Computed values

| Crystal | System | Theory | Remark | Segregation energy from a substitutional site in bulk Ir (negative if bound) [eV] |
|---|---|---|---|---|
| Ir (fcc) sigma-9 (114)[1-10] symmetric tilt boundary containing Mg | most compressed Ir substitutional site, solute coverage 1/1.25 nm⁻² | r²SCAN | this method missed its lab check | 0.15 |